Simulation summary

[HSE06] V_O with added H near the a-SiO2/a-InGaZnO4 interface, 1.3 Å into the a-InGaZnO4 from interface 1 (remark: one site in one model; a lower structure may be missing; the passivant doesn't stay bonded at the defect; includes a wider rearrangement of the stack; not checked against measurements): passivation energy with respect to molecular H2 for EF at midgap of amorphous InGaZnO4 (exothermic < 0) = -2.04 eV
[r²SCAN] defect complex V_O + 2 H near the heterointerface of an amorphous HfO2 film on amorphous InGaZn4O7, 1.0 Å into the a-HfO2 from interface 1 (remark: one site in one model; the defect moves or rebonds away from this site; a lower structure may be missing; the passivant doesn't stay bonded at the defect; its depth differs with its charge; not checked against measurements): passivation energy with respect to molecular H2 for EF at midgap of amorphous InGaZn4O7 (exothermic < 0) = -2.48 eV
[HISS] Si on In's site with added H near the interface of amorphous Al2O3 on amorphous In3GaZn2O8, 2.3 Å into the amorphous In3GaZn2O8 from interface 1 (remark: one site in one model; includes a wider rearrangement of the stack; not checked against measurements): passivation energy with respect to molecular H2 for EF at midgap of amorphous In3GaZn2O8 (exothermic < 0) = -2.31 eV
[r²SCAN] defect complex of N_O and H near the interface of amorphous Al2O3 on amorphous InGaZn4O7, 6.4 Å into the a-InGaZn4O7 from interface 1 (remark: one site in one model; includes a wider rearrangement of the stack; not checked against measurements): passivation energy with respect to molecular H2 for EF at midgap of amorphous InGaZn4O7 (exothermic < 0) = -1.79 eV
[HSE06] O dangling bond (backed by one Si) with added H near the interface of SiO2 on Si(111), 4.2 Å into the a-SiO2 from interface 1 (remark: one site in one model; the defect moves or rebonds away from this site; a lower structure may be missing; this method missed its lab check): energy of passivation with H2 molecules as the source or sink of atoms (EF midway between the Si VBM and CBM, negative if exothermic) = -0.81 eV
[HISS] near-interface O vacancy with 2 incorporated H atoms in an amorphous Al2O3/bixbyite In2O3(001) stack, in the bixbyite In2O3 region, d = 0.0 Å from interface 1 (remark: one site in one model; the passivant doesn't stay bonded at the defect; a nearby site is lower; a lower state of another sort isn't counted; its depth differs with its charge; not checked against measurements): ΔE_pass (vs. molecular H2, EF at bixbyite In2O3 midgap, negative if exothermic) = -1.94 eV
[HSE06] defect complex V_O + 2 H near the heterointerface of an amorphous HfO2 film on amorphous InGa3Zn2O8, 0.2 Å into the a-HfO2 from interface 1 (remark: one site in one model; includes a wider rearrangement of the stack; a lower structure may be missing; the passivant doesn't stay bonded at the defect; not checked against measurements): passivation energy with respect to molecular H2 for EF at midgap of amorphous InGa3Zn2O8 (exothermic < 0) = -3.58 eV
[HISS] defect complex of Sn_Ga and H near the interface of amorphous HfO2 on amorphous InGaZnO4, 2.9 Å into the a-InGaZnO4 from interface 1 (remark: one site in one model; not checked against measurements): passivation energy with respect to molecular H2 for EF at midgap of amorphous InGaZnO4 (exothermic < 0) = -2.03 eV
[r²SCAN] Ge dangling bond (backed by three Si) with added H near the interface of SiO2 on relaxed Si0.75Ge0.25(001), within Si0.75Ge0.25, 0.6 Å from interface no. 2 (remark: one site in one model; a lower structure may be missing; the same calculation in HSE06 missed its lab check): passivation energy referenced to molecular H2 (negative = exothermic, EF at mid-gap of Si0.75Ge0.25) = -0.83 eV
[HISS] an O vacancy with added 2 H near the interface of amorphous HfO2 on amorphous In3GaZn2O8, 6.4 Å into the amorphous In3GaZn2O8 from interface 1 (remark: one site in one model; a lower structure may be missing; the passivant doesn't stay bonded at the defect; not checked against measurements): passivation energy with respect to molecular H2 for EF at midgap of amorphous In3GaZn2O8 (exothermic < 0) = -2.89 eV
[HSE06] an In vacancy with added H near the interface of amorphous HfO2 on amorphous In2O3, 3.0 Å into the amorphous In2O3 from interface 1 (remark: one site in one model; includes a wider rearrangement of the stack; not checked against measurements): passivation energy with respect to molecular H2 for EF at midgap of amorphous In2O3 (exothermic < 0) = -2.51 eV
[HSE06] defect complex of Hf_Ga and H near the interface of amorphous Al2O3 on amorphous InGaZnO4, 3.8 Å into the a-InGaZnO4 from interface 1 (remark: one site in one model; includes a wider rearrangement of the stack; not checked against measurements): passivation energy with respect to molecular H2 for EF at midgap of amorphous InGaZnO4 (exothermic < 0) = -2.01 eV
[r²SCAN] an O vacancy with added H near the interface of amorphous Al2O3 on amorphous InGa3Zn2O8, 2.0 Å into the amorphous Al2O3 from interface 1 (remark: one site in one model; includes a wider rearrangement of the stack; an unsure charge correction; a lower structure may be missing; the passivant doesn't stay bonded at the defect; not checked against measurements): passivation energy with respect to molecular H2 for EF at midgap of amorphous InGa3Zn2O8 (exothermic < 0) = -2.26 eV
[HISS] N vacancy with added H near the interface of pseudomorphic Al0.25Ga0.75N on GaN(0001), Ga-face GaN(0001)/Al0.25Ga0.75N, interface no. 1, 1.6 Å on the GaN side (remark: one site in one model; the passivant doesn't stay bonded at the defect; not checked against measurements): passivation energy referenced to molecular H2 (negative = exothermic, EF at mid-gap of GaN) = -0.02 eV
[r²SCAN] carbon dangling bond (three silicon neighbors) with added hydrogen near the interface between SiO2 and the polar faces of 4H-SiC (model 3), 0.9 Å deep in 4H-SiC, interface 2, C-face (000-1) 4H-SiC/SiO2 (remark: one site in one model; a lower structure may be missing; the same calculation in HSE06 missed its lab check): energy of the passivation reaction with atoms taken from or returned to H2 molecules, for a Fermi level in the middle of the 4H-SiC band gap (negative when exothermic) = -2.11 eV
[HISS] Si(001)/Si4O5N2 system, Si dangling bond (backed by three Si, a centre of the Pb family) with added H near the interface, at a depth of 0.9 Å in the Si from interface 1 (remark: one site in one model; a lower structure may be missing; the same calculation in HSE06 missed its lab check): energy of passivation with H2 molecules as the source or sink of atoms (EF midway between the Si VBM and CBM, negative if exothermic) = -0.97 eV